NiAs-type AlAs (P6_3/mmc, No. 194) by r2SCAN meta-GGA → K_0 94 GPa; vs experiment: bulk modulus = 73 GPa (NiAs type, high-pressure phase, extrapolated to zero pressure, EDXD)
Zn2Cd4S5Se (P1) by HSE06 hybrid DFT → K_0 62 GPa
tetragonal Mg2 Ru4 Sc1 Zr5 (I4/mmm, No. 139) by PET-MAD-S 1.6 (machine-learned potential) → K_0 93 GPa
orthorhombic Ca1 Fe2 Si2 (Fmmm, No. 69) by DFT (PBEsol) → K_0 120 GPa